formula	symmetry	theory	ΔEf [eV per atom]
Zn3HgCdS5	R3m	HSE	-0.76